When Cr2VSbO8 (space group Imm2, orthorhombic) is calculated with PBE, the V/N is 10.5 Å³/atom.
We ran r2SCAN+U on NiCrO(PO4) (space group C2/c, monoclinic) and found that its V/N is 10.7 Å³/atom.
When AgPbAuO2 (space group C2/c, monoclinic) is calculated with r2SCAN+rVV10, the V/N is 17.1 Å³/atom.
We ran r2SCAN on RbMg2Zn2As3 (space group R-3m, rhombohedral) and found that its V/N is 24.1 Å³/atom.
When Mn(BF4)F (space group I-4) is calculated with r2SCAN+U+rVV10, the V/N is 11.7 Å³/atom.
We ran r2SCAN+D4 on HfNCl (space group R-3m) and found that its V/N is 17.2 Å³/atom.
We ran r2SCAN+U+rVV10 on CaLaMnO4 (space group P4/nmm, tetragonal) and found that its V/N is 12.8 Å³/atom.
We ran HSE06 on lanthanum tantalum oxynitride (space group Fmmm, orthorhombic) and found that its V/N is 13.0 Å³/atom.
We ran PBE on ThCo2Be2 (space group I4/mmm, tetragonal) and found that its V/N is 13.7 Å³/atom.
When sulvanite-type copper vanadium telluride is calculated with r2SCAN, the V/N is 25.7 Å³/atom.
We ran r2SCAN+rVV10 on Ba2GeAs2 (space group P21/c) and found that its V/N is 31.2 Å³/atom.
We ran r2SCAN on Ni4BP (space group P-6, hexagonal) and found that its V/N is 9.6 Å³/atom.